Computed values

1. Ag3GeF7 [R3m]: PET-MAD-S 1.6 (machine-learned potential) bulk modulus 65 GPa
2. NaLiV2S4 [P-3m1], on the lattice of NaLiTa2S4: GGA-PBEsol bulk modulus 58 GPa
3. Zr2TiNbSi4 [Pm]: MACE-MPA-0 (machine-learned potential) bulk modulus 160 GPa
4. CuCoCl3I [P1]: SevenNet-l3i5 (machine-learned potential) bulk modulus 5 GPa
5. Al5GaN5As [P1]: PET-OMAD-S+D3(BJ) (machine-learned potential) bulk modulus 166 GPa
6. C24H10F24N10Co2 [P-1]: rVV10 bulk modulus 11 GPa
7. BaSrAgP [F-43m]: GGA-PBEsol bulk modulus 42 GPa
8. Ni2AgCu3 [P4/mmm]: GGA-PBEsol bulk modulus 173 GPa
9. RuNiPt5Al [Pmm2]: SevenNet-l3i5 (machine-learned potential) bulk modulus 255 GPa
10. CaIn2I4 [C2/m]: GGA-PBEsol bulk modulus 12 GPa
11. Fe3Ir8 [C2/m]: MACE-MPA-0 (machine-learned potential) bulk modulus 315 GPa
12. Sr2CaMgCu4Sb4 [C2/m]: PET-OMat-S (machine-learned potential) bulk modulus 46 GPa
13. Sb2Se2S [R3m]: rev-vdW-DF2 bulk modulus 38 GPa
14. K2GeBr4 [I4/mmm]: r²SCAN bulk modulus 19 GPa
15. Y2CuAgO4 [P-6m2]: GGA-PBEsol bulk modulus 122 GPa
16. Lu4Pd5In [P4/mmm]: r²SCAN bulk modulus 112 GPa
17. As2S2Se [R-3m]: PET-MAD-S 1.6+D3(BJ) (machine-learned potential) bulk modulus 39 GPa
18. Hf2NbB6 [P6/mmm]: r²SCAN bulk modulus 273 GPa
19. PbCdSn2S4 [P2/m]: GGA-PBEsol bulk modulus 64 GPa
20. Pd2Co3Pt2Ni [I-4m2]: EAM (force field) bulk modulus 217 GPa
21. Hg2Zn3Se3Te2 [R3m]: Stillinger-Weber (force field) bulk modulus 59 GPa
22. B20 RuGe [P213]: GGA-PBEsol bulk modulus 197 GPa
23. Ru3GaC [Pm-3m]: HSE06 bulk modulus 284 GPa
24. Cd2SeTe [P-4m2]: PET-MAD-S 1.6+D3(BJ) (machine-learned potential) bulk modulus 44 GPa
25. Y4AsP2Se [P2/m]: PET-MAD-S 1.6 (machine-learned potential) bulk modulus 76 GPa
26. Cd3Al2Se6 [R3]: MACE-MPA-0 (machine-learned potential) bulk modulus 31 GPa
27. PbZrTi2O7 [P21/m]: MACE-MPA-0 (machine-learned potential) bulk modulus 118 GPa
28. Ti4CuTe8 [F-43m]: GGA-PBEsol bulk modulus 52 GPa
29. IrZn2Ge [P63/mmc]: MACE-MPA-0 (machine-learned potential) bulk modulus 139 GPa
30. Ga4Al2As3Bi3 [P3m1]: PET-OMAD-S (machine-learned potential) bulk modulus 49 GPa
31. TiCu5 [F-43m]: EAM (force field) bulk modulus 107 GPa
32. MoInOF2 [P4/mmm]: SevenNet-l3i5 (machine-learned potential) bulk modulus 115 GPa